{"compound": "pristine NiAl(110)", "system": "ordered monolayer of the phosphonic acid C10H6F17O3P (R-PO(OH)2 → RPO3H* + ½ H2, R = 1H,1H,2H,2H-perfluorodecyl), 2.89 molecules per nm², 1 per cell", "method": "optB88-vdW on rev-vdW-DF2 geometries", "remark": "not checked against measurements", "energy of reaction per attached molecule starting from the unfunctionalised substrate and the gas (negative if downhill) [eV]": -3.58}
{"compound": "HfO2", "space_group": "Pca21", "system": "Si on Hf's site next to a vacancy of O, charge +1, spin 1/2, on the O site with 4 Hf at a mean 2.18 Å, about C1 symmetry", "method": "r2SCAN on HSE06 geometries", "remark": "the electron may be partly the host's own", "total hafnium spin population [electrons]": 0.68, "total oxygen spin population [electrons]": 0.32, "total silicon spin population [electrons]": 0.00}
{"compound": "a single Nb adatom at a close-packed step of Ag(100)", "method": "transition-state theory on RPBE with r2SCAN+rVV10's prefactor", "remark": "the same calculation in r2SCAN+rVV10 missed its lab check on barriers; the adatom is metastable, as it's lower once it enters or rearranges the surface", "k_edge per path for hopping along the step foot (T = 25 °C) [s⁻¹]": 5.2e+06, "k_edge per path for hopping along the step foot (T = 100 °C) [s⁻¹]": 7.3e+07, "k_edge per path for hopping along the step foot (T = 250 °C) [s⁻¹]": 1.5e+09, "k_edge per path for hopping along the step foot (T = 400 °C) [s⁻¹]": 7.8e+09}
{"compound": "GaS multilayer (N = 4) with stacking sequence (AbbA)(BaaB)(AbbA)(BaaB)", "system": "sites lettered from the bottom, anions in capitals", "method": "r2SCAN+rVV10", "remark": "not checked against measurements", "layer-resolved CBM weight (layer 1, numbered bottom to top) [%]": 12, "layer-resolved CBM weight (layer 2, numbered bottom to top) [%]": 38, "layer-resolved CBM weight (layer 3, numbered bottom to top) [%]": 38, "layer-resolved CBM weight (layer 4, numbered bottom to top) [%]": 12}
{"compound": "O vacancy in the vicinity of the a-SiO2/a-HfO2 interface (model no. 2)", "system": "1.2 Å into the amorphous SiO2 from interface 1, total charge 0, reaction: Si-Si + HF → Si-F + H-Si", "method": "HSE06", "remark": "one path at one site in one model; an end point may not be fully relaxed; may include a change elsewhere in the stack; the reactants have a lower arrangement; the products have a lower arrangement; not checked against measurements", "reaction energy [eV]": -0.27}
{"compound": "HfO4Zr", "space_group": "Pc", "system": "tungsten on the hafnium site, polar orthorhombic phase, Hf and Zr in alternate (001) planes, charge +1, spin 1/2, about C1 symmetry, nucleus: W with 7 O at 1.93 to 2.21 Å, part of the defect and with the most spin", "method": "HSE06", "spin density integrated over the atom's Voronoi cell [electrons]": 0.754, "s-orbital spin population in the atom's PAW sphere [electrons]": 0.041, "p contribution to the site's PAW-sphere spin magnetisation [electrons]": 0.003, "integrated d spin density inside the atomic PAW sphere [electrons]": 0.739}
{"compound": "clean InP(110)", "system": "reaction Te(C2H5)2(g) → TeC2H5* + C2H5* (dissociative adsorption; TeC2H5 goes to the In atom and C2H5 to the P atom) at two bonded surface atoms (bare In and bare P), 1.47 nm² cell", "method": "transition-state theory on RPBE//r2SCAN+rVV10", "remark": "r2SCAN+rVV10 missed its lab check on barriers", "lg(k/s⁻¹) for passage over the barrier from the adsorbed state at 400 °C": 1.8, "lg(k/s⁻¹) for passage over the barrier from the adsorbed state at 550 °C": 4.1, "lg(k/s⁻¹) for passage over the barrier from the adsorbed state at 700 °C": 5.7}
{"compound": "interstitial Ga near the interface of amorphous Al2O3 on amorphous InGaZn4O7", "system": "0.2 Å into the amorphous Al2O3 from interface 1, bonded to 4 O at charge +3, bonded to 3 O + 2 Zn at charge +1", "method": "HSE06", "remark": "one site in one model; includes a wider rearrangement of the stack; the defect moves or rebonds away from this site; not converged with the cell's size; its depth differs with its charge; this method missed its lab check", "U_eff (q = +2) [eV]": -1.20}
{"compound": "the aqueous reaction Si(NH2)3(SiH3) + H2O2 → Si(NH2)3(OSiH3) + H2O", "system": "undissociated molecules at 1 mol/L in pure water, no explicit solvent", "method": "LC-ωPBE-D3(BJ)/SMD//B3LYP-D4", "remark": "checked against only a few measurements", "change in Gibbs energy on reaction at 25 °C [kJ mol⁻¹]": -535.6}
{"compound": "amorphous SiOC (9 at.% C, no H, modeled as Si42C10O64)", "system": "reaction Si-O + CH3OH → Si-OCH3 + H-O of one molecule with one Si-O bond, at one 1.63 Å bond picked as typical, with the attacked Si bonded to 4 O, and the leaving O to 2 Si at an angle of 134° to the bond, at the transition state", "method": "r2SCAN+rVV10", "remark": "the glass is a bond-switching model", "attacked-Si Bader charge [e]": 3.25, "Bader charge of the leaving oxygen [e]": -1.53, "QTAIM charge of the molecule's O atom [e]": -1.31, "Bader charge q(H) of the transferred atom [e]": 0.64}
{"compound": "amorphous multicomponent oxide with In, Ga and Zn cations in a mole ratio of 1:4:1", "system": "In atom (bonded to 6 O; 3.56 Å from the defect) at an O vacancy (charge +2; the missing O was bonded to 1 Ga and 2 Zn; nearest metals Ga at 2.2 Å, Zn at 2.4 Å, Zn at 2.6 Å, Ga at 3.2 Å and Ga at 3.5 Å)", "method": "r²SCAN", "remark": "such values missed their lab check, which had only other elements; a learned potential made the glass; includes a lasting rearrangement of the glass", "nuclear quadrupole interaction constant C_Q(¹¹⁵In) [MHz]": -159, "EFG tensor asymmetry": 0.50}
{"compound": "bare monoclinic-phase ZrO2 (001) substrate", "system": "surface O atom (bonded to 2 Zr, and to Mo of the adsorbate; 0.4 Å above the adsorbate-free surface's top heavy atom; one of 2 alike) beside reacted MoO2Cl2 (split into ClMoO2 (on O and Zr) and Cl (on Zr)), coverage 0.93 per nm²", "method": "HSE06 ΔSCF on r2SCAN+rVV10 geometries", "remark": "its lab check passed, but had no case like this; the surface is metastable, as it has a lower form; other products may be lower", "O 1s binding energy (referenced to the vacuum level of the adsorbate-free surface, calibrated to one measured line) [eV]": 536.00, "oxygen 1s core-electron binding energy shift (ΔCEBE) from the same level in the substrate [eV]": 0.32}
{"compound": "SiH2N(CH3)2* → SiHN(CH3)2* + H* on the Mo/Si-terminated (110) surface of tetragonal MoSi2", "method": "optB88-vdW//rev-vdW-DF2", "remark": "not checked against measurements", "reaction energy at infinite separation of the adsorbed species [eV]": 0.04}
{"compound": "orthorhombic CMo2", "space_group": "Pbcn", "system": "sulfur interstitial, another low site, S takes a site of C and pushes that atom out, S next to 6 Mo, host C displaced off the lattice sites, 0.06 Å from the nearest ideal C site", "method": "RPBE on rescaled r2SCAN geometries", "remark": "not checked against measurements; the lowest interstitial has a host atom off its site, which may take a high barrier to reach", "E − E_min, E_min being r2SCAN's most stable S site (6 Mo neighbours, host C off its ideal sites), without zero-point correction [eV]": 0.04}
{"compound": "single-atom Ir on H-saturated diamond(111) (one H per top-layer C)", "method": "HSE06+D3(BJ)//r2SCAN+rVV10", "remark": "the same calculation in r2SCAN+rVV10 missed its lab check on metal adatoms; it has partly or wholly broken a bond of the surface", "energy change on adsorbing an isolated atom on the surface (negative if bound) [eV]": -2.110}
{"compound": "solid La(C11H21Si2)3 (C11H21Si2 has SMILES C[Si](C)(C)c1cc[c-]([Si](C)(C)C)c1)", "system": "molecular crystal, space group P21/c, 4 formula units per primitive cell, hypothetical packing copied from the Y analogue", "method": "PBE0-D4//rev-vdW-DF2", "remark": "the same calculation in rev-vdW-DF2 missed its lab check on differences between like compounds", "magnitude of the static lattice energy (vibrations neglected) [kJ mol⁻¹]": 152.8, "enthalpy of sublimation at 298 K, estimated as the static sublimation energy minus 2RT [kJ mol⁻¹]": 147.9, "van der Waals (D4) contribution to the static-lattice sublimation energy [kJ mol⁻¹]": 190.6}